Computed values

Y3RuGa3Ge2 (P-62m) by DFT-PBEsol → mean atomic volume 19.1 Å3/atom
C10H18Br2N4S2Sn (P-1, #2), under an applied pressure of 1.5 GPa by HSE06+D3(BJ) → calculated energy band gap 4.56 eV
Mg4NiPtS8 (C2/m, #12), -0.8% axial strain in the [100] direction by PET-OMAD-S (machine-learned potential) → mean atomic volume 19.1 Å3/atom
Zn2Fe3Ge (R-3m), spins up-up-down by DFT-r2SCAN → N(E) within ~0.2 eV of EF 0.599 states/eV per atom, spin polarization ratio near the Fermi energy -22.62 %, maximum local spin moment 2.445 Bohr magnetons
In3Ga3S2Te4 (Cm) by rev-vdW-DF2 → formation energy from the elements -0.37 eV/atom
Li5O5P (C2/m, #12) by DFT-HSE06 → formation energy from the elements -2.10 eV/atom
Pb5S6Sn (P2/m, #10) by DFT-PBEsol → formation energy from the elements -0.53 eV/atom
Sr2MgSn3 (Cm) by PET-OMat-S (machine-learned potential) (remark: without LO-TO splitting) → highest phonon wavenumber at q = 0 (without LO–TO splitting) 229 1/cm